Computed values

## an N dangling bond (backed by two Si and one Ga) with O in place of the N near the interface of Si3N4 on the polar faces of GaN, 1.1 Å into the amorphous Si3N4 from interface 1, the Ga face, (0001), of GaN against Si3N4
HISS results
remark: one site in one model; not checked against measurements
ΔE_pass vs. O₂ and N₂ molecules, Fermi level at the GaN midgap (exothermic < 0): -4.12 eV

## O atom replacing the N of an N dangling bond backed by two Si, near the Si₃N₄ interface on polar Al₀.₂₅Ga₀.₇₅N faces, 1.8 Å inside the a-Si₃N₄ layer, measured from interface 2 with the N-face (0001̄) of Al₀.₂₅Ga₀.₇₅N
HISS results
remark: one site in one model; not checked against measurements
ΔE_pass vs. O₂ and N₂ molecules, Fermi level at the Al₀.₂₅Ga₀.₇₅N midgap (exothermic < 0): -4.45 eV